DFT results

amorphous In-Zn oxide (In:Zn = 1:1), O atom (neighbours Zn at 1.93 Å (which has 5 O), Zn at 1.94 Å (4 O), In at 2.17 Å (5 O), In at 2.30 Å (4 O); 3.43 Å from the defect) at an O vacancy (charge +1; the missing O was bonded to 2 In and 1 Zn; nearest metals In at 2.0 Å, Zn at 2.1 Å, In at 2.3 Å, In at 3.1 Å and Zn at 3.8 Å) by HSE06 on r²SCAN geometries (remark: a learned potential made the glass; it may ionize in a larger cell; this form is never the stable one in HSE06) -> integrated s spin density within the atom's PAW sphere 0.006 electrons, p-orbital spin population in the atom's PAW sphere 0.041 electrons